Calculated properties

formula & symmetry & system & theory & remark & volumetric strain [%] \\
\hline
In$_{5}$SbAs$_{4}$ & I4/mmm & external pressure of 1 GPa & r2SCAN & - & -1.442 \\
GaNi$_{2}$Pt & I-4m2 & external pressure of 2.5 GPa & r2SCAN & - & -1.129 \\
Pd$_{12}$Pt$_{3}$Fe & P4/mmm & external pressure of 2.5 GPa & PBEsol & - & -1.106 \\
SnGe5 & Cm & at 1.5 GPa & r2SCAN & doubtful: the cell may not be fully relaxed & -2.387 \\
CH$_{7}$Ga$_{3}$O & P-1 & external pressure of 1.5 GPa & rVV10 & - & -12.62 \\
C$_{5}$H$_{7}$N$_{3}$O$_{3}$ & P2$_{1}$/c & external pressure of 6 GPa & r2SCAN+D3(BJ) & - & -18.76 \\
Zr$_{5}$N$_{4}$ & R-3m & external pressure of 10 GPa & r2SCAN & - & -4.172 \\
layered perovskite Sr2RuO4 & I4/mmm & at 10 GPa & r2SCAN & - & -5.688 \\
GePbC$_{2}$ & P3m1 & external pressure of 4 GPa & r2SCAN+rVV10 & - & -3.845 \\
Al$_{2}$CuAgS$_{4}$ & I-42m & external pressure of 10 GPa & HSE06 & - & -9.811 \\
MoBaSe$_{3}$ & P6$_{3}$/mmc & external pressure of 4 GPa & r2SCAN & - & -7.001 \\
Pd7In & I4/mmm & at 2.5 GPa & r2SCAN & - & -1.368 \\
Ba3SrTa2O9 & P63/m & at 3 GPa & HSE06 & - & -3.073 \\
Sn$_{5}$SSe$_{3}$Te & R3m & external pressure of 3 GPa & PBEsol & - & -4.832 \\
Co$_{10}$WNb & P312 & external pressure of 1.5 GPa & r2SCAN & - & -0.657 \\
IrAlO4 & I41md & at 7.5 GPa & r2SCAN & - & -2.699 \\
SbSO & I4/mmm & at 4 GPa & r2SCAN & - & -4.365 \\
ZnNi$_{3}$Y$_{2}$Ge$_{4}$ & P-4m2 & external pressure of 16 GPa & r2SCAN & - & -9.825 \\
Cd$_{3}$PbS$_{3}$Se & R3m & external pressure of 2 GPa & HSE06 & - & -3.613 \\
C40 Al$_{2}$W & - & external pressure of 6 GPa & r2SCAN & - & -3.241 \\
Sc4In3N7 & I4/mmm & at 12 GPa & r2SCAN & - & -5.205 \\
SnBeLi$_{2}$Se$_{4}$ & I-4 & external pressure of 0.5 GPa & HSE06 & - & -1.234 \\
Sc$_{2}$Pr$_{2}$PbO$_{7}$ & I4/mmm & external pressure of 6 GPa & PBEsol & - & -3.705 \\
Al$_{4}$IrRh$_{3}$ & P4/mmm & external pressure of 10 GPa & r2SCAN & - & -4.009 \\
AlLaP$_{2}$O$_{6}$ & R-3m & external pressure of 5 GPa & HSE06 & - & -3.366 \\
SnPb$_{4}$S$_{3}$Se$_{2}$ & I4/mmm & external pressure of 4 GPa & r2SCAN & - & -6.166 \\
Hg$_{4}$CoY$_{5}$ & P4/mmm & external pressure of 1 GPa & r2SCAN & - & -1.319 \\
CuCrTe2 & R-3m & at 2 GPa & PBEsol & - & -4.397 \\
Te$_{2}$Se & R3m & external pressure of 0.5 GPa & HSE06+D3 & - & -2.426 \\
PbCd$_{4}$Te$_{5}$ & R-3m & external pressure of 3 GPa & r2SCAN & - & -5.092 \\
GaAu$_{2}$RhSc$_{4}$ & R-3m & external pressure of 3 GPa & r2SCAN & - & -2.462 \\
CrVW$_{3}$N$_{5}$ & R3m & external pressure of 3 GPa & PBEsol & not the ground state & -0.831 \\